First-principles data

Q: What does r2SCAN+rVV10 give for monoclinic Ta4Sc2O2Se11 (C2/m)?
A: The atomic volume is 23.1 Å³/atom.

Task: estimate the r2SCAN result for rhombohedral HfLi2TeO6 (R3).
Answer: net magnetization 0.00 Bohr magnetons per atom

Q: What does r2SCAN+rVV10 give for Ti2Si2N5 (P-3m1)?
A: The crystal density is 3.90 g/cm3, the energy of cohesion is 6.36 eV per atom and the total DOS at the Fermi energy is 0.139 per eV per atom.

Task: estimate the r2SCAN result for CuTlGa3 (P4/nmm).
Answer: atomic volume 19.9 Å³/atom

Task: estimate the a calculation of effective masses (r2SCAN on HSE06's structure, without spin-orbit coupling) result for rhombohedral InYO3 (R-3).
Answer: hole effective mass in the lightest direction 2.28 m_e, effective hole mass m_h* along the direction of largest mass 2.74 m_e, energy separation to the next band at the valence band maximum 0.27 eV, smallest vertical gap to the next band up among states near the conduction band edge 2.31 eV and minimum VB1–VB2 splitting over states near the VBM 0.01 eV

Task: estimate the r2SCAN result for trigonal Nb2Sn3CdBa6O18 (P-3m1).
Answer: ΔE_f -2.72 eV per atom

Q: What does HSE06 give for SrHCl (P4/nmm)?
A: The theoretical bandgap energy is 5.07 eV.

Task: estimate the HSE06 result for monoclinic SnHg2Br6 (C2/m).
Answer: theoretical bandgap energy 2.10 eV

Q: What does a thermal average over PBEsol's bands (fitted to HSE06's) give for tetragonal BeNH (P4/nmm) (carriers: electrons)?
A: The n-type conductivity effective mass from HSE06 bands is 0.533 m_e.

Q: What does r2SCAN give for CsIrAs (P4/nmm)?
A: The phonon-limited resistivity at room temperature along the most conductive direction (r2SCAN) is 25.27 μΩ-cm.

Task: estimate the r2SCAN+rVV10 result for AgInI2 (I4/mcm).
Answer: crystal density 6.09 g/cm3, decomposition energy (negative if stable) 49 meV per atom and energy of cohesion 2.57 eV per atom

Q: What does r2SCAN+rVV10 give for trigonal Y2GeI2 (P-3m1)?
A: The crystal density is 5.14 g/cm3, the decomposition energy (negative if stable) is -56 meV per atom and the energy of cohesion is 4.58 eV per atom.

Task: estimate the PBEsol, at 300 K with vibrations result for orthorhombic AlTiSi (Cmcm).
Answer: vibrationally corrected PBEsol equilibrium volume at room temperature 14.89 Å³/atom

Q: What does r2SCAN, from the optical spectrum give for rhombohedral Sn2BiTe2 (R-3m)?
A: The free-carrier plasma frequency ω_p is 6.63 eV.

Q: What does r2SCAN+rVV10 give for trigonal ZnBr2O6 (P3)?
A: The net magnetization is 0.00 Bohr magnetons per atom.

Task: estimate the r2SCAN result for tetragonal BeCu2SiS4 (I-4).
Answer: crystal density 3.67 g/cm3, decomposition energy (negative if stable) -14 meV per atom and energy of cohesion 4.25 eV per atom